First-principles data

| Compound | Case | Functional | Work function [eV] |
|---|---|---|---|
| Pt₂B | (010) slab, ca. 8 Å thick | r2SCAN | 5.0 |